Relaxed structures from a DFT study of an O vacancy near the interface of HfSiO4 on Si(001)

They can include metastable forms and reference structures, such as a clean host or a free molecule. Learned potentials proposed many of the starting structures, and made any amorphous part.

A periodic cell (H4Hf19O87Si123, charge +1, net moment 1 μB), relaxed in r2SCAN:
233
Lattice="10.8885 0 0 0 10.8885 0 -1.2979 0.0441 32.6726" pbc="T T T"
O 9.261 1.462 0.132
O 1.228 3.963 0.061
O 3.607 6.842 0.051
Si 4.836 5.794 0.426
Si 0.263 5.24 0.46
Si 5.642 10.271 0.451
Si 8.112 2.526 0.624
Si 7.455 8.683 0.62
Si 10.364 0.379 0.684
Si 2.304 2.907 0.739
Si 2.561 7.945 0.715
Si 9.339 4.207 1.727
Si 6.498 1.267 1.769
Si 6.471 6.9 1.779
Si 3.855 9.554 1.848
Si 3.865 4.176 1.901
Si 9.212 9.601 1.882
Si 1.064 1.439 2.038
Si 1.122 6.75 2.058
Si 7.911 5.526 3.086
Si 2.493 0.031 3.232
Si 5.218 2.721 3.156
Si 10.587 8.209 3.224
Si 7.882 0.059 3.28
Si 10.604 2.877 3.282
Si 5.149 8.18 3.272
Si 2.531 5.461 3.383
Si 6.591 4.125 4.503
Si 3.834 1.42 4.584
Si 9.253 1.461 4.601
Si 9.217 6.855 4.568
Si 1.11 9.561 4.576
Si 6.527 9.564 4.617
Si 1.104 4.136 4.682
Si 3.851 6.861 4.696
Si 10.645 0.077 5.923
Si 5.248 5.471 5.948
Si 5.184 0.059 5.963
Si 2.471 2.753 5.987
Si 7.914 2.81 5.957
Si 10.608 5.53 5.962
Si 2.461 8.236 5.991
Si 7.894 8.21 5.97
Si 1.105 1.403 7.347
Si 6.56 1.431 7.304
Si 3.852 4.139 7.306
Si 9.275 4.157 7.341
Si 1.089 6.877 7.325
Si 9.283 9.599 7.287
Si 6.562 6.843 7.356
Si 3.829 9.598 7.352
Si 2.476 0.067 8.717
Si 7.929 0.068 8.66
Si -0.249 2.792 8.704
Si 5.21 2.788 8.664
Si 2.48 5.515 8.656
Si 7.929 5.503 8.725
Si 5.193 8.22 8.713
Si -0.25 8.256 8.668
Si 3.868 1.449 10.038
Si 1.147 4.163 10.046
Si 9.296 6.905 10.04
Si 9.263 1.423 10.059
Si 6.544 4.129 10.062
Si 3.805 6.86 10.072
Si 1.113 9.581 10.057
Si 6.582 9.604 10.051
Si -0.236 0.065 11.398
Si 5.218 0.091 11.404
Si 2.55 2.827 11.405
Si 7.871 2.753 11.438
Si 5.18 5.49 11.418
Si -0.209 5.561 11.379
Si 7.944 8.246 11.425
Si 2.465 8.243 11.452
Si 9.282 4.184 12.648
Si 1.204 1.418 12.683
Si 6.536 6.875 12.733
Si 1.11 6.888 12.84
Si 3.88 9.621 12.765
Si 9.308 9.614 12.797
Si 6.512 1.4 12.881
Si 3.878 4.143 12.876
Si -0.18 2.824 13.888
Si 7.894 5.483 14.031
Si 2.533 0.095 14.133
Si 5.244 8.29 14.134
Si 2.527 5.564 14.197
Si -0.255 8.268 14.215
Si 7.902 10.902 14.194
Si 5.19 2.766 14.343
Si 9.357 1.524 15.232
Si 1.036 4.185 15.355
Si 9.077 6.951 15.426
Si 1.215 9.649 15.521
Si 6.643 4.17 15.568
Si 3.916 6.947 15.551
Si 6.594 9.52 15.63
Si 3.66 1.476 15.729
Si -0.504 5.43 16.544
Si -0.136 0.314 16.623
Si 8.419 3.076 16.706
Si 5.649 5.933 16.738
Si 1.916 2.644 16.871
Si 7.313 7.619 16.919
Si 2.842 8.571 16.899
O 9.408 4.297 17.221
O 0.791 1.482 17.428
O 0.324 6.282 17.647
H 9.924 10.466 17.608
O 4.005 9.595 17.704
Si 4.137 0.397 17.83
O 8.284 2.142 18.011
H 5.267 5.559 18.123
O 2.163 8.161 18.342
O 2.351 3.117 18.36
O 7.6 7.587 18.543
O 2.926 0.45 19.087
Hf 0.584 7.179 19.323
Si 5.678 0.931 19.581
O -0.339 0.419 19.807
Hf 1.521 1.996 19.82
O 9.865 8.561 19.779
O 7.248 0.698 19.873
Hf 8.9 1.817 19.854
Hf 3.196 9.348 19.936
O 9.807 5.906 20.008
O -0.11 3.226 20.116
O 5.224 2.384 20.162
O 4.291 4.939 20.25
O 4.106 7.644 20.242
O 1.89 6.156 20.317
O 1.241 9.156 20.344
O 8.353 3.669 20.388
Hf 8.211 7.298 20.389
Si -0.243 9.822 20.499
O 5.175 10.488 20.555
Si 9.754 4.399 20.691
Si 3.449 6.232 20.772
Si 4.279 3.469 20.935
O 2.777 2.914 20.994
O 7.47 9.013 21.342
O 7.001 6.207 21.642
Si 6.321 10.128 21.734
O 1.382 0.827 21.824
O 9.262 1.559 21.987
O 3.138 9.658 22.08
O -0.669 9.848 22.052
O 9.956 4.706 22.279
O 3.504 6.351 22.371
O 9.242 7.327 22.386
O 6.855 0.554 22.491
O 4.879 3.746 22.464
Si 2.628 0.207 22.717
O 5.601 9.147 22.823
O 3.817 1.23 22.951
Si 7.991 1.611 23.035
Si 9.609 5.978 23.232
Hf -0.211 0.325 23.293
O 7.37 3.073 23.265
Hf 6.484 4.932 23.29
Hf 7.301 7.861 23.284
Hf 3.963 7.993 23.366
O 5.653 6.836 23.902
O 8.173 5.846 24.036
O 1.944 7.91 23.991
O 1.794 10.835 24.096
Hf 4.49 2.624 24.195
O 8.845 0.917 24.265
O -0.058 6.098 24.254
O 7.779 9.085 24.671
O 5.728 1.316 24.942
Si 1.254 6.748 24.912
O -0.292 9.964 24.927
O 5.588 4.299 25.119
O 2.397 5.627 25.203
O 3.859 9.046 25.175
O 2.934 3.066 25.323
Hf 1.687 9.376 25.747
Hf 8.822 10.283 25.797
Si 2.483 4.351 26.207
O 0.915 7.623 26.229
Si 5.887 1.065 26.515
Si 4.466 9.216 26.681
O 7.4 0.621 26.904
O 9.787 1.141 26.916
O 1.027 4.266 26.934
O 4.975 10.713 26.927
O 5.623 8.152 27.063
Hf 5.679 4.377 27.203
O 1.14 10.598 27.191
O 5.58 2.447 27.258
O 3.565 4.577 27.418
O 8.956 9.128 27.386
O 3.112 9.086 27.538
O 7.595 4.681 27.711
Si 0.165 0.763 27.801
O 1.11 1.991 28.36
O 5.153 6.121 28.625
Si 5.772 7.627 28.62
Hf 8.365 1.073 28.669
Hf 0.571 4.073 28.785
O 9.54 3.18 28.863
Si 8.451 8.857 28.895
O 3.529 0.815 29.018
Si 8.624 4.578 28.963
O -0.944 5.587 29.045
O 7.36 7.646 28.983
O -0.627 0.297 29.168
O 7.811 10.236 29.441
Si 2.302 1.668 29.535
O 5.236 3.786 29.509
O 1.601 5.692 29.635
O 4.884 8.55 29.582
Hf 3.657 5.026 29.699
Hf 3.329 9.768 29.696
O 7.14 2.052 29.773
O -1.105 8.493 29.809
O 2.395 3.279 29.861
O 1.598 8.753 29.927
O 7.701 4.536 30.303
Si 6.527 3.387 30.416
Hf 0.172 7.01 30.399
O 1.574 0.634 30.564
Hf 0.168 10.089 30.73
O 3.97 5.383 31.575
O 3.856 10.277 31.568
O -0.956 6.103 31.717
H 6.582 8.334 31.92
O 6.101 3.195 31.953
O -1.043 10.817 32.032
O 0.39 8.432 32.056
H 1.706 2.249 32.313

A periodic cell (H4Hf19O87Si123, charge +1, net moment 1 μB), relaxed in r2SCAN:
233
Lattice="10.8885 0 0 0 10.8885 0 -1.2979 0.0441 32.6726" pbc="T T T"
O 1.211 3.939 0.047
O 9.242 1.425 0.121
O 3.594 6.81 0.058
Si 0.252 5.219 0.45
Si 5.634 10.244 0.448
Si 4.822 5.768 0.453
Si 8.099 2.493 0.619
Si 7.436 8.645 0.616
Si 10.346 0.347 0.682
Si 2.281 2.882 0.736
Si 2.554 7.921 0.719
Si 9.326 4.176 1.718
Si 6.484 1.234 1.765
Si 6.457 6.87 1.791
Si 3.846 9.525 1.847
Si 3.842 4.141 1.905
Si 9.193 9.564 1.874
Si 1.044 1.41 2.033
Si 1.107 6.721 2.053
Si 5.195 2.68 3.149
Si 7.893 5.483 3.082
Si 10.563 8.169 3.215
Si 2.47 10.883 3.222
Si 7.862 0.019 3.275
Si 10.581 2.841 3.279
Si 5.129 8.146 3.276
Si 2.507 5.423 3.382
Si 6.571 4.08 4.493
Si 3.812 1.377 4.573
Si 9.232 1.417 4.596
Si 9.198 6.81 4.56
Si 1.088 9.518 4.562
Si 6.507 9.525 4.616
Si 1.082 4.093 4.679
Si 3.829 6.82 4.692
Si 10.623 0.025 5.912
Si 7.886 2.761 5.948
Si 5.226 5.421 5.937
Si 5.154 0.015 5.956
Si 2.449 2.703 5.977
Si 10.583 5.481 5.957
Si 2.432 8.19 5.981
Si 7.871 8.16 5.96
Si 1.085 1.346 7.334
Si 6.53 1.381 7.296
Si 3.832 4.085 7.295
Si 9.249 4.104 7.33
Si 1.064 6.827 7.315
Si 6.54 6.789 7.343
Si 3.799 9.55 7.339
Si 9.262 9.542 7.275
Si 2.455 5.458 8.635
Si 7.899 10.895 8.637
Si -0.274 2.729 8.681
Si 5.181 2.732 8.66
Si 7.902 5.446 8.715
Si -0.281 8.193 8.662
Si 5.163 8.167 8.685
Si 2.443 10.894 8.715
Si 3.838 1.388 10.032
Si 9.236 1.356 10.029
Si 1.12 4.1 10.015
Si 3.784 6.804 10.041
Si 9.269 6.836 10.04
Si 6.556 9.537 10.024
Si 6.524 4.07 10.055
Si 1.075 9.514 10.056
Si 5.203 0.024 11.379
Si 7.866 2.686 11.415
Si 2.505 2.769 11.383
Si 5.152 5.443 11.393
Si -0.236 5.472 11.366
Si 2.433 8.157 11.43
Si 7.903 8.178 11.408
Si -0.293 10.881 11.386
Si 1.131 1.368 12.648
Si 9.269 4.096 12.66
Si 6.517 6.799 12.732
Si 3.848 9.552 12.716
Si 6.509 1.339 12.845
Si 3.841 4.105 12.828
Si 1.085 6.788 12.821
Si 9.245 9.541 12.797
Si -0.22 2.734 13.94
Si 2.494 0.051 14.033
Si 7.879 5.393 14.028
Si 5.184 8.201 14.094
Si 5.179 2.736 14.238
Si 2.479 5.457 14.208
Si -0.307 8.156 14.158
Si 7.869 10.849 14.213
Si 9.332 1.429 15.322
Si 1.072 4.012 15.428
Si 9.113 6.799 15.435
Si 1.163 9.565 15.378
Si 3.886 6.858 15.538
Si 3.74 1.387 15.571
Si 6.623 4.075 15.555
Si 6.533 9.428 15.631
Si -0.095 0.179 16.624
Si -0.488 5.272 16.593
Si 5.645 5.86 16.712
Si 8.348 2.962 16.791
Si 2.744 8.523 16.774
Si 4.991 10.739 16.813
Si 2.043 2.434 16.904
Si 7.341 7.525 16.876
O 9.374 4.174 17.27
O 0.955 1.236 17.404
O 3.817 9.677 17.557
O 0.311 6.162 17.698
H 10.035 10.311 17.653
O 8.124 2.06 18.11
H 5.273 5.502 18.103
O 2.073 8.199 18.244
O 2.349 2.995 18.4
O 7.625 7.561 18.502
Hf 0.543 7.22 19.285
Hf 3.168 9.464 19.711
O -0.32 0.547 19.846
O 9.886 8.619 19.786
O 3.085 0.707 19.93
Hf 8.8 1.777 19.948
Hf 1.437 2.169 19.974
O 9.779 5.93 20.018
O -0.187 3.319 20.137
O 4.125 7.823 20.087
O 4.28 5.157 20.244
O 1.255 9.322 20.231
O 7.616 0.329 20.328
O 5.028 2.543 20.437
O 1.893 6.354 20.351
Hf 8.229 7.322 20.356
O 8.259 3.686 20.471
Si -0.247 9.918 20.485
O 5.244 10.639 20.567
Si 9.651 4.438 20.732
Si 3.463 6.481 20.738
Si 4.409 1.114 20.818
O 2.612 3.276 21.117
Si 4.139 3.788 21.064
O 7.598 8.982 21.314
Si 6.684 10.373 21.459
O 7.028 6.229 21.646
O 1.341 1.02 21.951
O 3.106 9.712 22.032
O 9.3 1.742 22.127
O -0.607 9.976 22.06
O 9.919 4.761 22.307
O 3.597 6.624 22.318
O 3.937 1.236 22.45
O 9.275 7.391 22.366
O 6.89 0.62 22.645
O 4.769 4.009 22.576
O 5.745 9.268 22.649
Si 2.606 0.238 22.667
Si 7.986 1.722 23.136
Si 9.646 6.067 23.236
Hf 7.349 8.03 23.234
Hf -0.21 0.481 23.316
Hf 6.531 5.119 23.287
Hf 4.114 8.233 23.327
O 7.205 3.117 23.397
O 5.727 6.964 23.906
O 2.065 8.045 24.034
O 1.987 0.119 24.146
O 8.226 5.928 24.063
O 0.03 6.216 24.193
Hf 4.638 2.827 24.287
O 8.872 1.048 24.358
O 7.862 9.188 24.662
Si 1.32 6.871 24.893
O -0.195 10.118 24.93
O 5.498 1.227 24.986
O 5.583 4.363 25.197
O 2.421 5.719 25.232
O 3.998 9.207 25.173
O 2.986 3.171 25.279
Hf 1.78 9.469 25.751
Hf 8.894 10.363 25.805
Si 2.497 4.429 26.206
O 0.932 7.739 26.203
Si 5.868 1.059 26.546
Si 4.54 9.226 26.704
O 7.437 0.735 26.849
O -1.054 1.189 26.949
O 1.042 4.286 26.924
O 5.63 8.086 27.059
O 5.124 10.661 27.123
O 5.55 2.468 27.236
O 1.188 10.633 27.242
Hf 5.682 4.4 27.301
O 3.562 4.621 27.441
O 8.974 9.194 27.393
O 3.148 9.105 27.505
Si 0.199 0.789 27.839
O 7.607 4.691 27.75
O 1.13 2.028 28.394
Si 5.795 7.633 28.636
Hf 8.384 1.1 28.655
O 5.178 6.128 28.693
Hf 0.588 4.1 28.781
O 9.562 3.202 28.891
Si 8.466 8.895 28.895
O 3.542 0.855 29.039
Si 8.64 4.591 28.999
O 7.384 7.675 28.986
O -0.935 5.607 29.055
O -0.612 0.321 29.193
O 7.813 10.271 29.434
O 5.241 3.795 29.507
Si 2.316 1.699 29.57
O 1.612 5.719 29.64
O 4.901 8.576 29.569
O 7.146 2.077 29.745
Hf 3.65 5.049 29.734
Hf 3.347 9.795 29.682
O -1.093 8.518 29.81
O 2.406 3.31 29.896
O 1.619 8.778 29.923
O 7.708 4.542 30.335
Si 6.53 3.392 30.422
Hf 0.169 7.025 30.405
O 1.587 0.658 30.587
Hf 0.191 10.102 30.739
O 3.979 5.364 31.606
O 3.857 10.27 31.563
O -0.955 6.097 31.714
O 6.089 3.167 31.947
H 6.56 8.286 31.918
O -1.046 10.789 32.038
O 0.401 8.422 32.052
H 1.691 2.225 32.317

A periodic cell (H4Hf19O87Si123, charge +2), relaxed in r2SCAN:
233
Lattice="10.8885 0 0 0 10.8885 0 -1.2979 0.0441 32.6726" pbc="T T T"
O 9.255 1.463 0.131
O 1.224 3.963 0.057
O 3.605 6.842 0.053
Si 4.834 5.794 0.426
Si 0.26 5.241 0.454
Si 5.642 10.272 0.452
Si 8.106 2.527 0.622
Si 7.453 8.682 0.615
Si 10.359 0.381 0.68
Si 2.3 2.906 0.732
Si 2.56 7.946 0.714
Si 9.336 4.208 1.721
Si 6.496 1.266 1.767
Si 6.469 6.9 1.775
Si 3.854 9.553 1.847
Si 3.861 4.175 1.896
Si 9.209 9.601 1.875
Si 1.061 1.44 2.032
Si 1.119 6.749 2.055
Si 5.213 2.72 3.149
Si 7.908 5.525 3.079
Si 2.489 0.031 3.224
Si 10.584 8.208 3.216
Si 7.88 0.058 3.275
Si 10.6 2.878 3.275
Si 5.148 8.178 3.267
Si 2.528 5.459 3.378
Si 6.588 4.124 4.493
Si 3.83 1.419 4.574
Si 9.251 1.46 4.592
Si 9.214 6.855 4.557
Si 1.106 9.561 4.566
Si 6.525 9.561 4.609
Si 1.101 4.134 4.674
Si 3.849 6.859 4.688
Si 10.643 0.076 5.913
Si 7.91 2.809 5.945
Si 5.245 5.467 5.939
Si 5.18 0.056 5.951
Si 2.468 2.751 5.977
Si 10.602 5.53 5.951
Si 2.457 8.235 5.98
Si 7.892 8.208 5.962
Si 1.102 1.402 7.336
Si 6.557 1.426 7.288
Si 3.848 4.135 7.295
Si 9.272 4.156 7.327
Si 6.559 6.839 7.344
Si 1.086 6.874 7.31
Si 3.825 9.596 7.339
Si 9.283 9.597 7.275
Si 7.927 0.065 8.644
Si 5.207 2.778 8.648
Si 2.471 5.511 8.641
Si 2.473 0.067 8.707
Si -0.252 2.794 8.691
Si 7.925 5.498 8.715
Si 5.188 8.217 8.698
Si -0.248 8.256 8.657
Si 3.863 1.448 10.026
Si 9.26 1.423 10.039
Si 6.542 4.116 10.043
Si 1.143 4.161 10.035
Si 9.299 6.9 10.022
Si 1.116 9.578 10.048
Si 6.578 9.602 10.03
Si 3.796 6.858 10.05
Si -0.238 0.073 11.381
Si 5.216 0.084 11.391
Si 7.871 2.747 11.427
Si 2.545 2.825 11.396
Si 5.16 5.471 11.385
Si -0.212 5.562 11.373
Si 2.469 8.241 11.447
Si 7.94 8.244 11.403
Si 9.285 4.175 12.636
Si 1.209 1.412 12.674
Si 6.538 6.839 12.673
Si 1.111 6.888 12.831
Si 3.888 9.62 12.76
Si 9.315 9.606 12.765
Si 6.499 1.399 12.865
Si 3.869 4.141 12.866
Si -0.171 2.826 13.886
Si 7.875 5.462 14.009
Si 2.533 0.09 14.133
Si 5.25 8.235 14.101
Si 7.926 0.038 14.178
Si 2.524 5.566 14.198
Si -0.247 8.285 14.202
Si 5.181 2.765 14.334
Si 9.369 1.535 15.239
Si 1.02 4.206 15.358
Si 9.023 6.992 15.355
Si 6.789 9.317 15.496
Si 1.213 9.653 15.524
Si 6.636 4.157 15.561
Si 3.914 6.945 15.561
Si 3.652 1.488 15.72
Si -0.538 5.476 16.539
Si -0.14 0.312 16.631
Si 8.419 3.088 16.709
Si 5.615 5.886 16.753
Si 1.895 2.657 16.894
Si 2.849 8.593 16.901
Si 7.292 7.545 16.985
O 9.375 4.346 17.204
O 0.783 1.486 17.421
O 0.27 6.364 17.615
H 9.919 10.463 17.613
O 4.028 9.622 17.656
Si 4.123 0.415 17.845
O 8.325 2.155 18.01
H 5.234 5.501 18.134
O 2.168 8.191 18.337
O 2.349 3.112 18.375
O 7.622 7.553 18.574
O 2.918 0.445 19.087
Hf 0.585 7.204 19.326
Si 5.677 0.94 19.598
O -0.329 0.425 19.815
O 9.866 8.572 19.794
O 7.25 0.715 19.851
Hf 8.907 1.822 19.872
Hf 1.523 1.999 19.865
O 9.835 5.913 20.027
Hf 3.204 9.354 19.966
O -0.096 3.232 20.135
O 5.219 2.387 20.18
O 4.12 7.648 20.2
O 4.306 4.941 20.252
O 1.908 6.162 20.276
O 8.368 3.68 20.386
Hf 8.229 7.289 20.446
O 1.244 9.15 20.354
Si -0.237 9.829 20.515
O 5.182 10.489 20.563
Si 9.767 4.406 20.71
Si 3.462 6.243 20.751
O 2.779 2.933 21.015
Si 4.285 3.48 20.957
O 7.469 9.011 21.362
O 7.011 6.206 21.662
O 1.398 0.824 21.822
Si 6.317 10.121 21.756
O 9.262 1.561 21.988
O 3.142 9.654 22.086
O -0.662 9.853 22.065
O 9.953 4.707 22.299
O 3.502 6.379 22.346
O 9.248 7.328 22.409
O 6.858 0.557 22.488
O 4.88 3.755 22.483
Si 2.637 0.207 22.729
O 5.594 9.142 22.84
O 3.827 1.229 22.949
Si 7.995 1.608 23.042
Hf -0.205 0.323 23.318
O 7.378 3.071 23.272
Hf 6.488 4.919 23.326
Si 9.612 5.977 23.259
Hf 7.296 7.859 23.317
Hf 3.963 7.983 23.396
O 5.647 6.83 23.922
O 1.946 7.908 24.006
O 8.174 5.851 24.06
O 1.798 10.838 24.103
Hf 4.485 2.62 24.214
O 8.85 0.915 24.268
O -0.054 6.095 24.276
O 7.771 9.097 24.683
Si 1.258 6.747 24.932
O -0.29 9.964 24.937
O 5.724 1.308 24.95
O 5.59 4.29 25.128
O 2.406 5.627 25.208
O 3.86 9.055 25.187
O 2.928 3.062 25.333
Hf 1.694 9.374 25.769
Hf 8.825 10.286 25.817
Si 2.481 4.351 26.217
O 0.922 7.622 26.248
Si 5.889 1.063 26.525
Si 4.47 9.216 26.695
O 7.405 0.628 26.91
O 9.789 1.141 26.918
O 1.024 4.273 26.937
O 4.985 10.709 26.945
O 5.621 8.146 27.069
Hf 5.678 4.376 27.229
O 1.139 10.6 27.201
O 5.576 2.446 27.262
O 3.563 4.577 27.427
O 8.953 9.123 27.393
O 3.11 9.088 27.544
O 7.594 4.682 27.721
Si 0.166 0.769 27.808
O 1.113 1.997 28.362
O 5.15 6.124 28.635
Si 5.771 7.628 28.63
Hf 8.365 1.08 28.68
Hf 0.57 4.076 28.79
O 9.54 3.182 28.871
Si 8.448 8.858 28.904
O 3.531 0.819 29.02
Si 8.625 4.581 28.973
O 7.358 7.647 28.994
O -0.944 5.589 29.05
O -0.627 0.304 29.174
O 7.811 10.24 29.445
Si 2.304 1.672 29.537
O 5.238 3.79 29.505
O 1.602 5.695 29.639
O 4.882 8.557 29.585
Hf 3.651 5.029 29.706
Hf 3.327 9.775 29.701
O 7.136 2.055 29.78
O -1.105 8.497 29.813
O 2.395 3.282 29.867
O 1.597 8.754 29.931
O 7.701 4.538 30.313
Si 6.524 3.391 30.42
Hf 0.172 7.014 30.399
O 1.577 0.634 30.563
Hf 0.169 10.092 30.731
O 3.972 5.38 31.581
O 3.854 10.282 31.573
O -0.959 6.108 31.718
H 6.58 8.333 31.915
O 6.092 3.199 31.955
O -1.045 10.82 32.031
O 0.388 8.435 32.06
H 1.704 2.247 32.31

A periodic cell (H4Hf19O87Si123, charge +2), relaxed in r2SCAN:
233
Lattice="10.8885 0 0 0 10.8885 0 -1.2979 0.0441 32.6726" pbc="T T T"
O 1.212 3.944 0.049
O 9.243 1.433 0.125
O 3.597 6.818 0.065
Si 0.253 5.225 0.45
Si 4.824 5.775 0.458
Si 5.636 10.251 0.452
Si 8.098 2.499 0.62
Si 7.436 8.65 0.616
Si 10.348 0.354 0.682
Si 2.282 2.887 0.735
Si 2.555 7.928 0.721
Si 9.327 4.182 1.717
Si 6.486 1.24 1.766
Si 6.458 6.878 1.796
Si 3.848 9.532 1.85
Si 3.843 4.145 1.905
Si 9.194 9.57 1.872
Si 1.045 1.417 2.036
Si 1.108 6.726 2.054
Si 5.197 2.685 3.148
Si 7.895 5.489 3.081
Si 10.564 8.174 3.212
Si 2.471 10.888 3.222
Si 7.864 0.024 3.273
Si 10.581 2.848 3.278
Si 5.129 8.154 3.279
Si 2.509 5.428 3.38
Si 6.572 4.085 4.49
Si 3.816 1.383 4.573
Si 9.234 1.422 4.593
Si 9.201 6.815 4.557
Si 1.089 9.522 4.559
Si 6.511 9.533 4.616
Si 1.084 4.099 4.678
Si 3.83 6.824 4.69
Si 10.624 0.029 5.907
Si 7.888 2.766 5.944
Si 5.227 5.424 5.932
Si 5.156 0.022 5.957
Si 2.451 2.707 5.973
Si 10.584 5.488 5.954
Si 2.431 8.193 5.976
Si 7.873 8.165 5.956
Si 1.087 1.347 7.326
Si 6.536 1.391 7.299
Si 3.833 4.09 7.289
Si 9.252 4.106 7.324
Si 1.065 6.831 7.315
Si 6.541 6.793 7.335
Si 9.265 9.546 7.27
Si 3.8 9.552 7.331
Si 2.454 5.458 8.63
Si 7.904 10.897 8.633
Si -0.271 2.73 8.671
Si 5.18 2.743 8.661
Si 7.904 5.45 8.706
Si -0.282 8.197 8.659
Si 5.163 8.169 8.675
Si 2.445 10.895 8.704
Si 3.837 1.387 10.02
Si 9.245 1.358 10.023
Si 1.12 4.097 10.008
Si 3.786 6.808 10.031
Si 9.269 6.835 10.034
Si 1.082 9.516 10.047
Si 6.556 9.537 10.011
Si 6.529 4.083 10.055
Si 5.204 0.023 11.362
Si 7.873 2.691 11.404
Si 2.509 2.765 11.374
Si -0.239 5.467 11.356
Si 5.149 5.459 11.394
Si 2.428 8.149 11.42
Si 7.899 8.181 11.398
Si -0.283 10.879 11.379
Si 1.13 1.378 12.648
Si 9.267 4.098 12.658
Si 6.525 6.808 12.741
Si 3.846 9.551 12.698
Si 6.508 1.338 12.819
Si 3.842 4.105 12.812
Si 1.082 6.777 12.812
Si 9.252 9.536 12.775
Si -0.224 2.739 13.943
Si 7.877 5.389 14.032
Si 2.476 10.906 14.02
Si -0.32 8.14 14.14
Si 5.149 8.203 14.108
Si 5.2 2.748 14.21
Si 2.475 5.442 14.195
Si 7.887 10.864 14.174
Si 9.33 1.427 15.319
Si 1.072 4.009 15.433
Si 9.119 6.785 15.438
Si 1.144 9.533 15.368
Si 3.722 1.441 15.538
Si 3.867 6.828 15.545
Si 6.628 4.068 15.56
Si 6.631 9.399 15.617
Si 4.849 10.561 16.468
Si -0.113 0.15 16.607
Si -0.48 5.268 16.61
Si 5.629 5.837 16.721
Si 8.351 2.952 16.802
Si 2.697 8.47 16.775
Si 2.006 2.423 16.923
Si 7.347 7.472 16.9
O 9.378 4.166 17.275
O 0.948 1.202 17.364
O 3.835 9.651 17.458
H 10.022 10.288 17.643
O 0.317 6.175 17.701
O 8.115 2.044 18.11
H 5.252 5.48 18.11
O 2.064 8.226 18.264
O 2.323 2.966 18.412
O 7.623 7.543 18.513
Hf 0.534 7.214 19.312
O -0.318 0.54 19.847
O 9.877 8.617 19.791
Hf 3.155 9.464 19.771
O 3.091 0.705 19.925
Hf 8.799 1.765 19.958
Hf 1.437 2.174 20.031
O 9.783 5.926 20.027
O 4.134 7.821 20.07
O -0.183 3.32 20.154
O 4.295 5.15 20.247
O 7.614 0.317 20.324
O 1.909 6.352 20.343
O 1.242 9.303 20.261
O 5.031 2.539 20.442
Hf 8.224 7.31 20.385
O 8.258 3.681 20.459
Si -0.261 9.913 20.499
O 5.244 10.634 20.559
Si 9.645 4.433 20.743
Si 3.48 6.478 20.735
Si 4.413 1.111 20.825
O 2.625 3.285 21.138
Si 4.156 3.789 21.082
O 7.597 8.977 21.324
Si 6.682 10.368 21.467
O 7.029 6.221 21.658
O 1.345 1.014 21.951
O 3.104 9.707 22.016
O 9.299 1.739 22.12
O -0.62 9.978 22.07
O 9.902 4.756 22.318
O 3.612 6.629 22.312
O 9.278 7.389 22.366
O 3.938 1.224 22.45
O 6.887 0.631 22.639
O 4.781 4.004 22.592
Si 2.608 0.231 22.671
O 5.742 9.273 22.652
Si 7.991 1.724 23.137
Si 9.649 6.069 23.246
Hf -0.211 0.475 23.335
Hf 6.54 5.112 23.317
Hf 7.354 8.035 23.253
O 7.229 3.127 23.401
Hf 4.128 8.223 23.35
O 5.731 6.971 23.922
O 2.077 8.043 24.037
O 1.986 0.108 24.144
O 8.23 5.946 24.078
O 0.04 6.218 24.187
Hf 4.635 2.836 24.317
O 8.878 1.049 24.356
O 7.857 9.206 24.666
Si 1.329 6.87 24.895
O -0.197 10.116 24.938
O 5.504 1.229 24.986
O 5.588 4.374 25.202
O 2.427 5.717 25.23
O 4.003 9.212 25.181
O 2.979 3.17 25.297
Hf 1.788 9.464 25.768
Hf 8.894 10.37 25.823
Si 2.494 4.435 26.219
O 0.937 7.736 26.204
Si 5.869 1.065 26.551
Si 4.545 9.231 26.714
O 7.439 0.747 26.856
O 1.037 4.3 26.931
O -1.053 1.192 26.95
O 5.633 8.09 27.067
O 5.126 10.667 27.128
O 5.538 2.478 27.225
O 1.189 10.639 27.242
Hf 5.681 4.41 27.323
O 3.561 4.632 27.45
O 8.971 9.193 27.398
O 3.148 9.109 27.507
Si 0.202 0.797 27.842
O 7.606 4.697 27.76
O 1.134 2.036 28.393
Si 5.796 7.641 28.647
Hf 8.387 1.111 28.665
O 5.177 6.137 28.705
Hf 0.587 4.106 28.789
O 9.562 3.206 28.899
Si 8.465 8.901 28.904
O 3.547 0.863 29.039
Si 8.64 4.597 29.009
O 7.384 7.681 28.999
O -0.935 5.612 29.063
O -0.609 0.33 29.196
O 7.816 10.28 29.438
O 5.241 3.803 29.506
Si 2.321 1.707 29.569
O 1.612 5.726 29.648
O 4.9 8.589 29.574
O 7.14 2.083 29.747
Hf 3.645 5.058 29.743
Hf 3.347 9.806 29.691
O -1.091 8.527 29.815
O 2.407 3.317 29.901
O 1.62 8.785 29.927
O 7.707 4.547 30.344
Si 6.528 3.398 30.426
Hf 0.168 7.033 30.409
O 1.593 0.663 30.584
Hf 0.194 10.109 30.741
O 3.983 5.369 31.614
O 3.857 10.28 31.569
O -0.956 6.106 31.719
H 6.558 8.289 31.918
O 6.084 3.172 31.95
O -1.041 10.8 32.041
O 0.403 8.43 32.057
H 1.691 2.225 32.319
